{"compound": "rhombohedral Nb₂CSb", "space_group": "R3̄m", "method": "r2SCAN+SOC", "remark": "doubtful: it includes the strain energy of another functional's geometry", "enthalpy of formation [eV per atom]": -0.47}